Computed values

rutile chromium(IV) oxide by PBEsol → DOS within ~0.4 eV of E_F 0.329 states/eV per atom, spin polarisation near the Fermi level 96.71 %, highest spin moment of any atom 1.716 Bohr magnetons
HfZr2TiN4 [R3m], neutral titanium vacancy (VTi), 32-atom host supercell by r2SCAN → average outward breathing displacement of the defect's nearest neighbours 0.107 Å, largest host-atom relaxation distance 0.123 Å
tungsten tetraboride (WB4) [Immm], tantalum on the tungsten site (TaW), +1.5% (001) epitaxial strain, dopant fraction 1/6 by r2SCAN → substitution energy 0.02 eV
Y2Sc3AlN6 [C2/m], (010) surface plane, 9.7-Å-thick slab by LDA (remark: doubtful: it includes the strain energy of another functional's geometry) → surface formation energy 2.58 J m-2
CoPtNiAl3 [C2/m] by PBE → V/N 12.9 Å³ per atom
Cu2Sb-type MnAlGe [P4/nmm], (100) surface, 9.6 Å film by LDA → DOS within ~0.2 eV of E_F 0.631 states/eV per atom, spin polarisation near the Fermi level -17.84 %, highest spin moment of any atom 2.275 Bohr magnetons
PtPdSi2 [Pmc2_1] by MACE-MPA-0 (machine-learned potential) → bulk modulus B 166 GPa
Ni4MgMnSn2 [P4/mmm] by PBEsol (remark: doubtful: it includes the strain energy of another functional's geometry) → ΔE_mix vs. Fm-3m Ni2MnSn and Fm-3m Ni2MgSn 0.332 meV atom⁻¹